Simulation summary

When Ba2CrVSO5 (space group I4mm) (on the lattice of Ba2CrNbSO5) is calculated with HSE06, the theoretical band gap is 1.48 eV.

When HfMnPtRh (space group F-43m, no. 216) is calculated with PBEsol+DMFT, the largest long-lived d-shell local moment in the paramagnetic state is 3.912 μB and the largest equal-time local magnetic moment of any d shell is 4.007 μB.

When Cs2PbBrI3 (space group Immm, no. 71) ((001) biaxial strain, ε∥ = +1.6%, ε⊥ = 0) is calculated with PBEsol, the E(ε) − E(0) is 2.763 meV per atom and the average in-plane stress (tensile positive) is 0.535 GPa.

When MgCd3Hg2S6 (space group P3m1, no. 156) is calculated with HISS+SOC, the conduction-band effective mass is 0.18 m_e.

We ran r2SCAN on Pt4AgTi5 (space group Pmmm, no. 47) and found that its electronic density of states near the Fermi level (within about 0.4 eV) is 0.991 states/eV per atom and its Γ-point frequency of the computational cell's topmost phonon branch is 279.8 cm⁻¹.

When MgP2 (space group Pna21, no. 33) (at the lattice parameters of HgP2) is calculated with HSE06, the theoretical band gap is 2.08 eV.

We ran r2SCAN on CuZn2AlTe4 (space group I-42m) and found that its lattice parameter along the a axis is 6.078 angstrom, its lattice parameter c is 12.12 angstrom, its ρ_calc is 5.429 g/cm^3 and its average nearest-neighbor distance is 2.607 angstrom.

When Ca2NiPtGa (space group Imm2, no. 44) (at a pressure of 6 GPa) is calculated with r2SCAN, the electronic density of states near the Fermi level (within about 0.2 eV) is 0.466 states/eV per atom.

When ordered Mg0.4Cd0.2Zn0.4Te (space group R3m, no. 160) is calculated with PBEsol (remark: doubtful), the average electronic part of the relative permittivity is 7.534, the average κL at 300 K is 3.972 W/m-K, the 300 K lattice thermal conductivity (LTC) transverse to the c axis is 4.554 W/m-K, the κph ∥ c at 300 K is 2.808 W/m-K, the average lattice thermal conductivity of the isotopically pure crystal at 300 K is 4.059 W/m-K and the mean long-wavelength refractive index is 2.745.

When HfAu2In (space group Fm-3m) is calculated with SCAN (remark: doubtful), the average electron speed at the Fermi level is 8.677 10⁵ m/s.

We ran OFR2 on ZrAg2Ga (space group I4/mmm, no. 139) and found that its ΔHf is -0.13 eV per atom.

We ran optB88-vdW on CoNi3S4 (space group P-43m, no. 215) and found that its average volume per atom is 16.5 Å³ per atom.

When ordered PbSnSeS0.5Te0.5 (space group Cm, no. 8) ((001) plane strained biaxially by +1%) is calculated with revTPSS, the theoretical min. direct gap is 0.317 eV.

We ran HSE06 on ordered Mg0.5Zn0.5Se0.25Te0.75 (space group P-4m2, no. 115) and found that its theoretical band gap is 2.53 eV.

When OsTlOCl4 (space group C2/m, no. 12) ((100) plane strained biaxially by +2%) is calculated with HSE06, the electronic density of states near the Fermi level (within about 0.2 eV) is 0.308 states/eV per atom.

When alpha-PtO2 (space group P63mc, no. 186) ((0001) plane strained biaxially by +1%) is calculated with r2SCAN+D3(BJ), the (0001) out-of-plane strain is -1.210 %.

We ran PET-OMat-S (machine-learned potential) on ordered Cs0.25K0.25Rb0.5MgBi (space group I4mm, no. 107) and found that its C44 is 7.44 GPa, its Voigt-Reuss-Hill Poisson ratio ν_VRH is 0.244, its longitudinal wave velocity of the polycrystalline aggregate is 2.521 km s⁻¹, its vt (polycrystal) is 1.467 km s⁻¹ and its Debye characteristic temperature from elastic data is 144.8 K.

We ran r2SCAN+D3(BJ) on Pd5SnSe2 (space group I4/mmm, no. 139) ((001) plane strained biaxially by +3%) and found that its (001) out-of-plane strain is -3.645 %.

When InGaCdO4 (space group Imma, no. 74) is calculated with PET-OMat-S (machine-learned potential), the average κL at 300 K is 8.746 W/m-K and the average lattice thermal conductivity of the isotopically pure crystal at 300 K is 8.821 W/m-K.

We ran HSE06 on LuAlSn (space group P-6m2, no. 187) and found that its frequency of the lowest Γ-point optical mode (negative values denote imaginary frequencies) is 84.74 cm⁻¹.

When antiperovskite Li3TeH is calculated with r2SCAN, the theoretical band gap is 3.53 eV.

We ran AM05 on Ta5VC3 (space group P3m1, no. 156) and found that its electronic density of states near the Fermi level (within about 0.2 eV) is 0.282 states/eV per atom.

When NiGa2S4 (space group I-4, no. 82) is calculated with r2SCAN+rVV10, the net spin moment is 0.29 μ_B/atom.

We ran PBEsol+D3 on In4P3As (space group P3m1) and found that its C13 is 37.95 GPa, its C33 is 131.3 GPa, its C44 is 24.07 GPa, its Voigt-Reuss-Hill Poisson ratio ν_VRH is 0.306, its empirically estimated Vickers hardness is 4.492 GPa and its longitudinal wave velocity of the polycrystalline aggregate is 4.609 km s⁻¹.

When InBAl3N5 (space group R3m, no. 160) is calculated with r2SCAN, the conduction-band effective mass is 0.36 m_e.

When AgSb3 (space group P4/mmm, no. 123) (at the lattice parameters of AgIn3) is calculated with PBEsol+D3(BJ), the electronic density of states near the Fermi level (within about 0.2 eV) is 0.516 states/eV per atom and the average electron speed at the Fermi level is 8.800 10⁵ m/s.

When MgYPdAg (space group F-43m, no. 216) is calculated with SevenNet-0 (machine-learned potential) (remark: without LO-TO splitting), the highest Γ-point phonon frequency is 198 cm⁻¹.

We ran PBEsol on ordered Zn2SbI0.5Br0.5 (space group I-4, no. 82) (at the lattice parameters of Zn4As2IBr) and found that its frequency of the lowest Γ-point optical mode (negative values denote imaginary frequencies) is 18.81 cm⁻¹.

We ran MACE-MPA-0 (machine-learned potential) on TiAg3S4 (space group P-43m, no. 215) and found that its longitudinal wave velocity of the polycrystalline aggregate is 2.828 km s⁻¹, its vt (polycrystal) is 1.557 km s⁻¹ and its Debye characteristic temperature from elastic data is 169.8 K.

We ran r2SCAN+D3(BJ) on ZrPt2SSe5 (space group P3m1, no. 156) and found that its average volume per atom is 21.9 Å³ per atom.

When BaMgTl2Cl6 (space group R-3, no. 148) (at the lattice parameters of SrMgTl2Cl6) is calculated with HSE06, the theoretical min. direct gap is 5.133 eV.

When V3Fe (space group Pm-3n, no. 223) ((001) plane strained biaxially by -2.25%) is calculated with PET-OMat-S (machine-learned potential), the average volume per atom is 12.2 Å³ per atom.